Simulation summary

Compound, Case, Method, Result
the second transition state in the aqueous cleavage of the Ti-N bond of Ti(OH)3-NHTi(OH)3 (a cluster model of the oxidised surface of a nitride of Ti) by HF2⁻, "3 further explicit waters, etchant at 1 mol/L, a path on which the metal first binds the new group; at this point: Ti-F forms", ωB97M-V/SMD//B3LYP-D4, Wiberg bond index of the Ti–N bond to the leaving group 0.40; Wiberg bond index of the forming Ti–F bond 0.06
second transition state in the aqueous cleavage of the Ti-N bond of Ti(NH2)3-NHTi(NH2)3 (a cluster model of a nitrogen-rich nitride of Ti) by HO2⁻ (keeping its O-O bond), "3 further explicit waters, etchant at 1 mol/L, a path on which the metal first binds the new group; at this point: H transfer", ωB97M-V/SMD//B3LYP-D4, Wiberg bond index of the Ti–N bond to the leaving group 0.46; charge of the central Ti in Knizia's intrinsic atomic orbital scheme 1.28 e; IAO atomic charge on the departing N atom -0.94 e